First-principles data

With optB86b-vdW, we obtain for RaGa2Cl8 (space group P422) an E_form of -1.67 eV/atom. Calculations on MAB phase Mn2AlB2 (space group Cmmm) with r2SCAN yield an E_form of -0.40 eV/atom. Calculations on LiCuFeF6 (space group P4_2nm) with r²SCAN+U yield an E_form of -2.48 eV/atom. Calculations on PtBi2 (space group C2/m) with r²SCAN+rVV10 yield an E_form of -0.21 eV/atom. With r2SCAN, we obtain for LaNiCu3Zn (space group P-6m2) an E_form of -0.20 eV/atom. Calculations on Sr2YTaO6 (space group I4/m) with HSE06 yield an E_form of -3.27 eV/atom. With r2SCAN, we obtain for Li6Cd5Se6S2 (space group P-4m2) an E_form of -1.08 eV/atom. With PBE, we obtain for Ta2Os (space group I4/mmm) an E_form of -0.28 eV/atom. With r2SCAN, we obtain for Bi2Mn2Ru3O13 (space group Cm) an E_form of -1.35 eV/atom. Calculations on TiH (space group C2/m) with r2SCAN yield an E_form of -0.37 eV/atom. Calculations on La6CoBi2 (space group P2_1/c) with r2SCAN yield an E_form of -0.60 eV/atom. With r2SCAN, we obtain for BaThO3 (space group Pm-3m) an E_form of -3.53 eV/atom.